DFT results

Calculations on wurtzite MgTe in P63mc with TASK yield a calculated lowest direct band-gap energy E_dir of 4.877 eV. Experiment gives it a band gap of 3.49 eV (β, wurtzite, direct).
Calculations on L12 Pd3V (ε_biax = +2.4% in the (111) plane, all other strains zero) with PBEsol+DMFT (remark: not the ground state) yield a largest lasting magnetic moment of any d shell in the paramagnetic regime of 1.883 μ_B, a maximum short-time (τ = 0) d-shell moment of 2.529 μ_B and an effective mass enhancement of 2.785.
With r²SCAN, we obtain for TaNbCN in Imm2 a room-temperature resistivity of 48 uOhm cm.
Calculations on In4TeSeS2 in #8 with PBEsol+D3(BJ) yield a CBM effective mass of 0.09 m_0.
Calculations on In2CdS2Se2 in #5 with r²SCAN yield a volume per atom of 28 Å3/atom.
Calculations on Sr2AuP in R3m (on the lattice of Ba2AuP) with HSE06 yield a calculated bandgap of 1.3 eV.
With PBEsol, we obtain for PdPtTa2 in #65 (ε_biax = +1.5% in the (001) plane, all other strains zero) a softest optical mode frequency at q = 0 (negative if unstable) of 59.59 cm⁻¹.
Calculations on AgZrMg4 in #123 with PBEsol (remark: doubtful) yield an e-ph resistivity at 300 K (I ∥ ab) of 10.94 uOhm cm, a c-axis electron-phonon resistivity at 300 K of 37.02 uOhm cm, a total EPC strength λ of 0.255 and an electron mean free path λ (300 K) of 11.20 nm.
With r²SCAN, we obtain for Hg2CdTe3 in #119 an E_f of -0.3 eV per atom.
With mBEEF, we obtain for Ba2GeO4 (barium orthogermanate) in #40 (remark: doubtful) a m_h* (harmonic average over directions) of 3.019 m_0.
Calculations on SnCoCa in #129 with r²SCAN (remark: without LO-TO splitting) yield a highest phonon wavenumber at q = 0 (without LO–TO splitting) of 211 cm⁻¹.
With r²SCAN, we obtain for Pt3Pd in I4/mmm a density of states within about 0.2 eV of the Fermi energy of 1.735 states/eV per atom and an avg. Fermi velocity v_F of 3.177 10⁵ m/s.
With r²SCAN, we obtain for rhombohedral tricalcium silicate (biaxial ε_∥ = -1.2%, (10-10) plane) a softest optical mode frequency at q = 0 (negative if unstable) of 58.75 cm⁻¹.
With vdW-DF-cx, we obtain for AuIrFe2 in #12 a total magnetic moment per atom of 1.6 μ_B/atom.
With r²SCAN, we obtain for Al4PAs3 in P-4m2 (+3% biaxial strain in the (001) plane) a volume per atom of 23 Å3/atom.
With HSE06, we obtain for Al2Cu3Ag2 in #12 (uniaxial [001] strain of -1%) a volume per atom of 14 Å3/atom.
Calculations on 9R-zinc sulfide in #160 with LDA yield a calculated lowest direct band-gap energy E_dir of 2.103 eV. When ZnS (cubic, F-43m) is measured, the band gap is 3.68 eV (298 K).
With r²SCAN, we obtain for CuScHf in #129 an E_f of -0.1 eV per atom.
With PBEsol, we obtain for Na2HgSiS2Se2 in Fmm2 (remark: without LO-TO splitting) a highest phonon wavenumber at q = 0 (without LO–TO splitting) of 489 cm⁻¹.
With PET-OMat-S (machine-learned potential), we obtain for CrV2Nb3 in #65 a volume per atom of 16 Å3/atom.
Calculations on CsScTe2 in R-3m with PBEsol (remark: without LO-TO splitting) yield a highest phonon wavenumber at q = 0 (without LO–TO splitting) of 233 cm⁻¹.
With r²SCAN, we obtain for Zn2Ni3As in R-3m an E_f of -0.2 eV per atom.
Calculations on Tl2LaAcSe3S in #6 with LAK (remark: doubtful: it includes the strain energy of another functional's geometry) yield an enthalpy of mixing ΔH_mix from the P2/m end members AcLaTl2Se4 and AcLaTl2S4 of 3.552 meV atom⁻¹.
Calculations on Ca3S2Se in P-3m1 with PET-MAD-S 1.6 (machine-learned potential) yield a polycrystalline shear modulus in the Voigt-Reuss-Hill approximation of 38.85 GPa, an E_Hill of 94.81 GPa, a C11 of 105.7 GPa, a C12 of 28.51 GPa, a C13 of 35.11 GPa and a C33 of 99.46 GPa.